DFT results

Within r2SCAN+rVV10, MgInSbTe in R3m is found to have a ρ$_{calc}$ of 4.71 g/cc, a formation energy ΔE$_{cp}$ relative to the most competing phases of 54 meV per atom and a crystal binding energy relative to isolated atoms of 3.00 eV per atom.